methylated amorphous SiO2 with 2.8 Si-CH3/nm² and 1.4 OH/nm² (model of SiOCH), reaction O-H* + TiBr4 → O-TiBr3* + HBr, surface cell area 1.45 nm² | optB88-vdW//r²SCAN+rVV10 (remark: not checked against measurements; one patch of a glass that a learned potential made; the slab may have a lower form) | reaction energy to the adsorbed products, relative to the separated reactants -0.70 eV | ΔE_rxn (separated reactants → separated products) -0.30 eV | reaction energy including product desorption, relative to the separated reactants, with the surface annealed -0.43 eV | desorption energy of the gaseous by-product 0.40 eV
a-TiO2 with a surface OH coverage of 4.1 per nm², reaction MoCl5 → MoCl4* + Cl* at a full inhibitor layer of trimethoxy(propyl)silane (bound by Si(nPr)(OMe)3 + H* → SiC5H13O2* + CH4O; 2.0 per nm²), surface cell area 1.46 nm² | rev-vdW-DF2//r²SCAN+rVV10 (remark: not checked against measurements; one patch of a glass that a learned potential made) | reaction energy to the adsorbed products, relative to the separated reactants -1.19 eV
dissociation of adsorbed SiF3N(CH3)2 into adsorbed N(CH3)2 and SiF3 on the Si-terminated C54 TiSi2(111) surface | optB88-vdW//rev-vdW-DF2 (remark: not checked against measurements) | surface reaction energy ΔE, each adsorbate in its own cell -0.21 eV
CoCl2* + H* → CoCl* + HCl* step on the (0001) surface of Co | r²SCAN+rVV10//rev-vdW-DF2 (remark: this method puts whole depositions too far uphill) | surface reaction energy ΔE, each adsorbate in its own cell 1.92 eV
the reaction Mo(NH3)(CO)* → Mo(NH3)* + CO* on Mo/N-terminated β-Mo2N(001) | optB88-vdW//rev-vdW-DF2 (remark: this method puts whole depositions too far uphill) | surface reaction energy ΔE, each adsorbate in its own cell 0.23 eV
bare W(110), reaction PhSH → S* + C6H5* + H* (in which further bonds part too; PhSH = benzenethiol), 1.13 nm² cell | rev-vdW-DF2//r²SCAN+rVV10 (remark: not checked against measurements; other bonds change too) | reaction energy to the adsorbed products, relative to the separated reactants -6.10 eV
otherwise H-covered GaN(0001), reaction In(CH3)3(g) + NH2* → NH(In(CH3)2)* + CH4(g) (exchange with a surface group; the two bonds swap partners) at a surface Ga atom, H on three top atoms in four, a neighbouring Ga bears H, 1.05 nm² cell | ωB97M-V//r²SCAN+rVV10 (remark: not checked against measurements; the surface rearranged as it relaxed) | ΔE_rxn from the separated reactants to the separated products -0.86 eV | reaction energy to the adsorbed product state, referenced to the separated reactants, before desorption -1.21 eV | desorption energy of the gaseous product 0.35 eV
hydroxylated bixbyite In2O3(111), with 3.4 bridging OH per nm², reaction O-H* + HfCl4 → O-HfCl3* + HCl (first ligand exchange), 1.78 nm² cell | r²SCAN+rVV10 (remark: not checked against measurements; other bonds change too) | ΔE_rxn from the separated reactants to the separated products -1.00 eV | reaction energy to the adsorbed product state, referenced to the separated reactants, before desorption -1.39 eV | desorption energy of the gaseous product 0.39 eV
the reaction COH* → CO* + H* on Si-terminated IrSi(011) (axes b < a < c) | r²SCAN+rVV10//rev-vdW-DF2 (remark: not checked against measurements) | surface reaction energy ΔE, each adsorbate in its own cell -1.17 eV
conversion of adsorbed Ti(NH2)Cl to adsorbed Ti(HCl)(NH) on the N/Ti-terminated TiN(100) surface | rev-vdW-DF2 (remark: this method puts whole depositions too far uphill) | surface reaction energy ΔE, each adsorbate in its own cell 3.04 eV
a-Al2O3 with a surface OH coverage of 7.2 per nm², reaction O-H* + WF6 → O-WF5* + HF, surface cell area 1.11 nm² | rev-vdW-DF2//r²SCAN+rVV10 (remark: not checked against measurements; one patch of a glass that a learned potential made; other bonds change too; the slab has a lower form) | reaction energy to the adsorbed products, relative to the separated reactants -0.86 eV | ΔE_rxn (separated reactants → separated products) -0.17 eV | desorption energy of the gaseous by-product 0.69 eV
bond scission in adsorbed NHNH to give 2 NH* on Ru(0001) | r²SCAN+rVV10//rev-vdW-DF2 (remark: not checked against measurements) | surface reaction energy ΔE, each adsorbate in its own cell -2.42 eV
the reaction Mo(NO)* → Mo* + NO* on Mo(321) | RPBE//rev-vdW-DF2 (remark: this method puts whole depositions too far uphill; a ligand is bound by another atom than usual) | surface reaction energy ΔE, each adsorbate in its own cell 0.08 eV
reaction Co(CH3NC(CH3)NCH2)* → Co* + CH3NC(CH3)NCH2* on Co/Si-terminated CoSi(100) precovered with 6.8 SiCl per nm², supercell area of 1.17 nm² | optB88-vdW//rev-vdW-DF2 (remark: this method puts whole depositions too far uphill; the layer rearranges into a higher form than its reference, and a lower one may exist; an adsorbed state may be short-lived; the layer has a lower arrangement that the search missed) | surface reaction energy ΔE, each adsorbate in its own cell -0.46 eV
fluorinated β-Ga2O3(010) with 11.6×10¹⁴ F/cm², ligand transfer F* + AlCl(CH3)2 → CH3* + AlFCl(CH3), which hands CH3 to a top Ga atom (originally bonded to 3 F and 2 O; already with 1 CH3 in place of as many F), 1.37 nm² supercell | RPBE//r²SCAN+rVV10 (remark: not checked against measurements; the ligand ends on another atom; the surface is metastable, as it has a lower form) | ΔE_rxn (separated reactants → separated products) -1.17 eV
elementary step MoH2(ads) + H(ads) → MoH(ads) + H2(ads) on tetragonal MoSi2(112) with Si termination | rev-vdW-DF2 (remark: this method puts whole depositions too far uphill) | surface reaction energy ΔE, each adsorbate in its own cell 0.91 eV
a-Ta2O5 with a surface OH coverage of 4.7 per nm², reaction [C2H3O2]H* + Hf(NMe2)4 → [C2H3O2]Hf(NMe2)3* + HNMe2 (Hf(NMe2)4 = tetrakis(dimethylamido)hafnium) at a full inhibitor layer of acetic acid (bound by AcOH + OH* → C2H3O2* + H2O; 3.9 per nm²), surface cell area 1.27 nm² | rev-vdW-DF2//r²SCAN+rVV10 (remark: not checked against measurements; one patch of a glass that a learned potential made; the slab has a lower form) | reaction energy to the adsorbed products, relative to the separated reactants -2.41 eV | ΔE_rxn (separated reactants → separated products) -1.78 eV
bond scission of adsorbed CH2CHCHCO that gives CHCHCHCO* and H* on rhodium (211) | r²SCAN+rVV10//rev-vdW-DF2 (remark: not checked against measurements; the slab's lower magnetic state isn't used) | surface reaction energy ΔE, each adsorbate in its own cell -0.19 eV
a-HfO2 with a surface OH coverage of 6.7 per nm², reaction O-H* + HfCp(OMe)3 → O-Hf(C5H5)(OMe)2* + MeOH (HfCp(OMe)3 = (cyclopentadienyl)trimethoxohafnium), surface cell area 1.19 nm² | HSE06-D3(BJ)//r²SCAN+rVV10 (remark: not checked against measurements; includes a surface proton's move; one patch of a glass that a learned potential made) | reaction energy to the adsorbed products, relative to the separated reactants -1.96 eV | ΔE_rxn (separated reactants → separated products) -1.52 eV | desorption energy of the gaseous by-product 0.44 eV
reaction dmap* → CH3CHCH2N(CH3)CH3* + O* on Al-terminated θ-CuAl2(001), dmap: 1-dimethylamino-2-propoxide | rev-vdW-DF2 (remark: not checked against measurements) | surface reaction energy ΔE, each adsorbate in its own cell -1.30 eV
Si(100)-(2×1), with one H on each dimer atom, etch step (*Ge)2(*GeH)SiH + F2(g) → (*Ge)(*GeH)SiHF + *GeF (F2 breaking the Si-Ge back bond; Ge in place of three of the site's Si neighbours), 1.18 nm² cell | RPBE//r²SCAN+rVV10 (remark: not checked against measurements) | reaction energy from the separated reactants to the product -5.44 eV
dissociation of C2H5* into CH3CH* and H* on the Si-terminated TiSi(210) surface (lattice parameters b < c < a) | r²SCAN+rVV10//rev-vdW-DF2 (remark: not checked against measurements) | surface reaction energy ΔE, each adsorbate in its own cell -0.27 eV
NbH2(a) → NbH(a) + H(a) on the Si-terminated (10-12) face of NbSi2 | optB88-vdW//rev-vdW-DF2 (remark: this method puts whole depositions too far uphill; the surface itself rearranges) | surface reaction energy ΔE, each adsorbate in its own cell 0.05 eV
elementary step H2_ads → 2 H_ads at the Si-terminated TaSi2(10-12) surface | rev-vdW-DF2 (remark: not checked against measurements) | surface reaction energy ΔE, each adsorbate in its own cell -0.66 eV
organosilicate glass (SiCOH) with one methyl group to each Si (modelled as Si22C22O33H66), reaction Si-O + H2O → Si-OH + H-O of one molecule with one Si-O bond, at one 1.63 Å bond picked as typical, with the attacked Si bonded to 3 O and 1 C, and the leaving O to 2 Si at an angle of 148° to the bond | r²SCAN+rVV10 (remark: this method missed its lab check on reaction energies; the glass is a bond-switching model) | reaction energy ΔE referenced to the isolated molecule and the bare glass, negative if favorable 0.05 eV
cyclo[C(CH2)CHCHCHCH]* → cyclo[C(CH)CHCHCHCH]* + H* on δ-Ni2Si(100) with Ni termination, lattice axes ordered b < a < c | optB88-vdW//rev-vdW-DF2 (remark: not checked against measurements) | surface reaction energy ΔE, each adsorbate in its own cell 0.70 eV
elementary step cyclo[CH2CH2CH2CH2CH]* → cyclo[CH2CH2CH2CHCH]* + H* over Si-terminated PtSi(011) (lattice parameters b < a < c) | r²SCAN+rVV10//rev-vdW-DF2 (remark: not checked against measurements) | surface reaction energy ΔE, each adsorbate in its own cell -0.43 eV
the reaction CN* → C* + N* on Ru/Si-terminated CsCl-type RuSi(110) | rev-vdW-DF2 (remark: not checked against measurements) | surface reaction energy ΔE, each adsorbate in its own cell 0.29 eV
H-covered Si(001)-2×1, strained by +1.5% in its plane, reaction C (second layer) + Si (top layer) → C (top layer) + Si (second layer) (direct exchange between the top two layers; the two bonded atoms swap places directly, with no adatom or vacancy to help), 2.44 nm² supercell | rev-vdW-DF2//r²SCAN+rVV10 (remark: not checked against measurements) | reaction energy -0.49 eV
(0001) surface of AlN, hydrogen-terminated away from the reaction site, reaction GaCH3(g) + NH2* → NH(GaH(CH3))* (insertion in a surface bond) at a surface Al atom, θ(H) = 3/4, H adsorbed on a neighbouring Al atom, in-plane cell area 1.00 nm² | rev-vdW-DF2//r²SCAN+rVV10 (remark: not checked against measurements; the surface rearranged as it relaxed) | reaction energy relative to the separated reactants -1.83 eV
the reaction CH3OH* → CH2OH* + H* on Al/Co-terminated CoAl(110) | RPBE//rev-vdW-DF2 (remark: not checked against measurements) | surface reaction energy ΔE, each adsorbate in its own cell -0.09 eV
reaction Ni(cyclo[CCHCHCHCH])(Cp)* → Ni(Cp)* + cyclo[CCHCHCHCH]* on Ni/Si-terminated NiSi(111) | optB88-vdW//rev-vdW-DF2 (remark: this method puts whole depositions too far uphill) | surface reaction energy ΔE, each adsorbate in its own cell -0.42 eV